{"compound": "hydroxylated monoclinic HfO2(-111), with 2.3 terminal OH and 2.3 bridging OH per nm²", "system": "surface Hf atom (bonded to 6 O; 1.9 Å below the surface's top heavy atom; one of 6 alike)", "method": "r²SCAN ΔSCF on r²SCAN+rVV10 geometries", "remark": "its lab check passed, but had no case like this; its calibration, in a metal, may not carry over; less sure for a transition metal in a compound", "Hf 4f7/2 ionization potential (IP, relative to vacuum, aligned to one experimental line) [eV]": 21.52}